[r²SCAN] ThZrBi in I4/mmm: room-temperature resistivity = 42.6 micro-ohm cm
[r²SCAN] NaCaPd2H4 in P4/mmm: room-temperature resistivity = 5.9 micro-ohm cm